Calculated properties

HSE06 hybrid DFT predicts that the Vac_N–H_i pair in β-silicon nitride (charge +1, spin 1/2, on the N site with 3 Si at a mean 1.73 Å, about Cs symmetry, nucleus: N with 3 Si at 1.71 to 1.74 Å, 3.8 Å from the atom with the most spin, mean of 2 alike) (remark: this charge is never the stable one) has a ¹⁴N isotropic hyperfine coupling constant of 7.79 MHz, a dipolar hyperfine coupling T of ¹⁴N (A∥ = A_iso + 2T) of 1.29 MHz, a ¹⁴N NQCC of -2.21 MHz, a quadrupole asymmetry parameter of 0.15, a spin-up minus spin-down electron count in the atom's Voronoi cell of 0.023 electrons and a net s-electron spin within the atom's projector augmented-wave sphere of 0.003 electrons.